DFT results

Calculations on a single Au adatom at a close-packed step of Mo(110) with transition-state theory on PBEsol with r²SCAN+rVV10's prefactor (remark: the same calculation in r2SCAN+rVV10 missed its lab check on barriers) yield a Γ_edge per path for hops along the step foot at 25 °C of 2.5e+07 s⁻¹, a Γ_edge per path for hops along the step foot at 100 °C of 2.2e+08 s⁻¹, a Γ_edge per path for hops along the step foot at 250 °C of 2.5e+09 s⁻¹ and a Γ_edge per path for hops along the step foot at 400 °C of 9.8e+09 s⁻¹. With harmonic transition-state theory on RPBE//rev-vdW-DF2, we obtain for the elementary step CH3CH2CH3* + * → CH3CH2CH2* + H* on θ-CuAl2(001) with Al termination (remark: the reactant is unbound in this method, so this means little) a log10 of the forward rate constant in s⁻¹ at 200 °C of -3.1, a log10 of the forward rate constant in s⁻¹ at 300 °C of -0.5 and a log10 of the forward rate constant in s⁻¹ at 400 °C of 1.4. Calculations on CH3CH2CH3 on the Ni/Si-terminated (111) surface of NiSi with RPBE//rev-vdW-DF2 (remark: the same calculation in rev-vdW-DF2 missed its lab check) yield an adsorbate binding energy (negative = attractive) of 0.18 eV and a formation energy w.r.t. CH4(g) + H2(g) of 1.78 eV. Calculations on a C atom (in C9H24HfN3; bonded to 3 H and N; one of 3 alike) of the adsorbed product of the step Hf(NEtMe)4 → Hf(NEtMe)3* + NEtMe* on bare, unpassivated (0001) surface of the α polymorph of Al2O3 (coverage 0.73 per nm²) with r²SCAN ΔSCF on r²SCAN+rVV10 geometries (remark: not checked against measurements; the product may have lower forms) yield a ΔBE(C 1s) relative to C bonded to 3 H and 1 N in Hf(NEtMe)4(g) of -0.32 eV, a C 1s initial-state shift vs. C bonded to 3 H and N in TEMAHf vapor of 0.42 eV and a C 1s BE shift due to core-hole screening, relative to C coordinated by 3 H and N in gas-phase TEMAH of -0.74 eV. With r²SCAN with semicore states, we obtain for an O atom (bonded to 1 In, 1 Ga and 1 Zn at 1.92 to 2.10 Å) in non-crystalline InGaZnO4 formed by cooling at 3 kelvin per picosecond (defect-free, quenched sample 3) (remark: such values missed their lab check; a learned potential made the glass; the sign means little, as η is near 1) a ¹⁷O QCC (C_Q) of 3.42 MHz. With HSE06, we obtain for a F-on-O substitution neighboring a F-on-O substitution in HZO [#7] (an ordered alloy, in its lowest form at each charge) (remark: not checked against measurements) a relaxation volume in charge state -2 with the Fermi level at the valence band maximum of 5.7 Å^3, a V_rel (q = -2, EF = CBM) of 2.2 Å^3, a biaxial strain coefficient of the formation energy ((001) plane, tensile strain positive) in charge state -2, Fermi energy at the valence-band maximum of 25 meV/% and a dE^f/dε under [100] uniaxial tension, charge state -2, EF = EV of 80 meV/%. With PBEsol + Boltzmann transport with a constant mean free path, we obtain for Cu9S5 [R-3m] (r2SCAN structure) (remark: the same calculation in r2SCAN missed its lab check; so anisotropic that a polycrystal's value can lie far from the mean) a low-field ordinary Hall constant at 295 K for a field applied along the a direction (positive if hole-like) of 10.4 ×10⁻¹⁰ m³/C, a low-field ordinary Hall coefficient RH at 295 K for B ∥ c of 13.6 ×10⁻¹⁰ m³/C and a direction-averaged ordinary low-field Hall coefficient RH at 295 K (negative for electrons) of 11.4 ×10⁻¹⁰ m³/C. Calculations on the ligand transfer F* + Al(CH3)3 → CH3* + AlF(CH3)2, which hands CH3 to a top Al atom (originally bonded to 5 F) on α-AlF3 (11-20) surface (1.39 nm² cell) with r²SCAN+rVV10 yield a r(C-Al) at the TS, bond formed of 1.99 angstrom, a r(Al-F) at the TS, bond formed of 1.79 angstrom, an interatomic Al-C distance in the activated complex (bond cleaved by the reaction) of 2.57 angstrom, an interatomic F-Al distance in the activated complex (bond cleaved by the reaction) of 1.86 angstrom and a lower bound on the magnitude of the transition-state imaginary frequency of 82 cm⁻¹. Calculations on adsorbed atomic Cl on adsorbate-free Ru (0001) facet (coverage 0.99 per nm²) with r²SCAN on r²SCAN+rVV10 geometries yield a work function of the adsorbate-covered surface of 4.99 eV. With r²SCAN+rVV10, we obtain for anatase TiO2 co-doped with 2 Sc on Ti and 2 F on O sites per 8 formula units (lowest arrangement found, stress-free, space group C2/m, the ideal anatase cell's axes a ≤ b) (remark: not checked against measurements) a length of lattice vector a of 3.802 angstrom, a lattice parameter b of 3.850 angstrom, a c-axis length of 9.838 angstrom, a V/Z of 35.99 Å^3 and a maximum deviation from 90° of the angles between lattice vectors of 1.1 °. Calculations on electron-impact ion-pair formation from gas-phase SnCl2(AsH3) giving SnCl(AsH3)⁺ and Cl⁻ with r²SCAN-D4//ωB97X-D3(BJ) (remark: not checked against measurements) yield a thermodynamic energy threshold E_thr at 0 K of 6.90 eV. With transition-state theory on r²SCAN+rVV10, we obtain for the reaction FC6H4NH2 → C6H5FN* + H* (by N-H scission, opening one of the surface's Si-N bonds) on amorphous Si3N4 with 4.3 NH2 and 4.3 NH per nm² (1.16 nm² cell, gas at 10 Pa) (remark: this method missed its lab check on sticking probabilities; a lower path may exist; its edge-sharing tetrahedra may be unusually reactive; one patch of a glass that a learned potential made; the slab has a lower form) a log10 of the reverse rate constant in s⁻¹ at 250 °C of 0.1. Calculations on the CH2CH* fragmentation step giving CH2* + CH* on an Rh(111) slab with harmonic transition-state theory on optB88-vdW//rev-vdW-DF2 (remark: the same calculation in rev-vdW-DF2 missed its lab check on barriers) yield a log10 of the forward rate constant in s⁻¹ at 200 °C of 3.6, a log10 of the forward rate constant in s⁻¹ at 300 °C of 5.3, a log10 of the forward rate constant in s⁻¹ at 400 °C of 6.5 and a log10(k_rev/s⁻¹) at 300 °C, per site at unit coverages of 2.7. Calculations on the reaction W(CO)6 → W(CO)5* + CO (neutral ligand's displacement) on hydroxylated α-cristobalite SiO2(101) with 4.9 single silanols per nm² (1.63 nm² cell) with r²SCAN+rVV10 (remark: not checked against measurements) yield a precursor-state adsorption energy before reaction (negative = bound) of -0.56 eV, an energy of reaction between isolated reactants and isolated products of 0.63 eV, a reaction energy from separated reactants to adsorbed products, before desorption of 0.27 eV and a product desorption energy of 0.36 eV. With scalar-relativistic PBE0, we obtain for an isolated pair of neutral B and W atoms (lowest electronic state found, relative to the separate atoms) (remark: not checked against measurements) a pair interaction energy at an interatomic distance of 0.15 Å of 10801.8 eV, a pair interaction energy at an interatomic distance of 0.2 Å of 5944.4 eV, a pair interaction energy at an interatomic distance of 0.25 Å of 3613.1 eV, a pair interaction energy at an interatomic distance of 0.3 Å of 2356.6 eV, a pair interaction energy at an interatomic distance of 0.35 Å of 1599.2 eV and a pair interaction energy at an interatomic distance of 0.4 Å of 1112.0 eV. With LC-ωPBE-D3(BJ)/SMD//B3LYP-D4, we obtain for HCl-induced Hf–N bond rupture in the oxidized hafnium nitride surface model Hf(OH)3-NHHf(OH)3 under aqueous conditions (3 further explicit waters, etchant at 1 mol/L, its parts already together, a path on which the metal first binds the new group) (remark: this method missed its lab check; the change with temperature is unreliable; the metal has fewer neighbors than in many solids, so may react far more easily than its film; the metal may hold too few waters; ωB97M-V's barriers on metals are below measured ones; forms with a further bridge, which can be much lower, were left out) a log10 of the pseudo-first-order Eyring rate constant per bond in s⁻¹ at 80 °C and 1 mol/L preassociated etchant of 3.0. With r²SCAN, we obtain for S substituting for Al at the coincidence interface of Al-terminated θ-CuAl2(001) with O-terminated α-quartz SiO2(0001) (substituting on the most open Al site, one solute atom per 1.08 nm², matched at 3:5 surface cells, rotated by 15°, SiO2 strained by 3.5% and -0.4%) (remark: not checked against measurements; an idealized interface, with no sites tried inside the SiO2; the partner has distorted; the solute relaxes over 1 Å off that site) a segregation energy from substitutional solution in the CuAl2 bulk (negative when the solute is bound) of -0.55 eV. With scalar-relativistic CCSD(T), we obtain for a single gas-phase pair of neutral P and Ca atoms (lowest electronic state found, classical scattering by the repulsive part of the potential, by centre-of-mass energy) (remark: not checked against measurements) a momentum-transfer cross section at 100 eV of 3.37 Å², a momentum-transfer cross section at 300 eV of 1.93 Å², a momentum-transfer cross section at 1000 eV of 0.830 Å² and a momentum-transfer cross section at 3000 eV of 0.361 Å². Calculations on gaseous Mo(PF3)3 (name: tris(trifluorophosphine)molybdenum) with ωB97M-V//ωB97X-D3(BJ) yield a Mo 4d contribution to the orbital from which the electron is removed in vertical ionisation of 77 %, a P 3p contribution to the orbital from which the electron is removed in vertical ionisation of 10 %, a F 2p contribution to the orbital from which the electron is removed in vertical ionisation of 8 % and a hole-orbital RMS radius (vertical ionisation) of 1.6 angstrom. Calculations on a surface O atom (bonded to Zn, and to W of the adsorbate; 0.5 Å above the adsorbate-free surface's top heavy atom) beside the adsorbed product of the step O-H* + WF6 → O-WF5* + HF on hydroxylated wurtzite ZnO(0001) (5.6 bridging OH/nm²) (coverage 0.92 per nm²) with HSE06 ΔSCF on r²SCAN+rVV10 geometries (remark: its lab check passed, but had no case like this; the slab has an unscreened polarization field; the slab's own field lowers the top's lines by roughly 0.2 eV against the substrate's; the product may have lower forms; less sure, as electrons probably drifted into a level that the hole pulls down) yield a BE(O 1s) relative to E_vac of the surface prior to adsorption (single-line experimental calibration) of 533.88 eV and an oxygen 1s core-electron binding energy shift (ΔCEBE) from the same level in the substrate of 0.76 eV. Calculations on the aqueous cleavage of the Si-Cl bond of SiH3-Cl by acid hydrolysis with H3O⁺ (3 further explicit waters, etchant at 1 mol/L, associative path) with PBE0-D3(BJ)/SMD//B3LYP-D4 (remark: this method missed its lab check; probably too high, as the hydronium must stay beside the bond) yield a ΔG of the reactant complex vs. separated reactants (25 °C) of 32.7 kJ/mol, a free energy of the adduct intermediate relative to the isolated reactants at 25 °C of 50.5 kJ/mol, a G_rel of transition state 2 (H transfer and Si–Cl bond rupture, 25 °C, zero at the isolated reactants) of 60.3 kJ/mol and a G_rel of the product complex (25 °C, reference: infinitely separated reactants) of 42.8 kJ/mol. Calculations on heavily gallium-doped ZnO (P63mc, 6.25% of the zinc replaced, 2.6×10²¹ dopant atoms/cm³) (periodic array of neutral dopants, at the undoped r2SCAN lattice, no spin-orbit coupling) with HSE06 on r²SCAN geometries (remark: not checked against measurements) yield a number of free electrons per dopant atom of 1 and a computed band gap of the pristine host of 2.514 eV. With RPBE on r²SCAN+rVV10 geometries, we obtain for lone Na atom on a substrate-free pristine 1T-HfS2 single layer (remark: the same calculation in r2SCAN+rVV10 missed its lab check) an adsorption energy at the most stable site, relative to the isolated atom (positive = bound) of 2.03 eV. Calculations on the reaction AsH3(g) + Cl* → AsH2* + HCl(g) (exchange with a surface group; the two bonds swap partners) at a surface Si atom on chlorine-passivated silicon (110) surface (1.25 nm² cell) with HSE06-D3(BJ)//r²SCAN+rVV10 with a ωB97M-V cluster correction (remark: not checked against measurements; includes a rearrangement after desorption; includes the strain of a crowded layer) yield an overall activation energy (maximum energy increase from any state to any later state, including desorption) of 3.32 eV.